First-principles data

Compound, Case, Functional, Remark, "Removal energy at the easiest site found, with any ligands taken from the surface [eV]"
"F-covered Al(100) at a coverage of 12.6 F atoms/nm², starting from the clean surface", "removal of one surface atom as AlF3(g), surface area of 1.27 nm² per cell", r2SCAN+rVV10, "not checked against measurements; a rebuilt layer, which a real surface needn't reach; an upper bound", 4.17